Q: What does HSE06+D3(BJ)-ATM give for CdZn3S2Se2 in P3m1 (at 4 GPa)?
A: The computed lowest direct band-gap energy E_dir is 1.884 eV.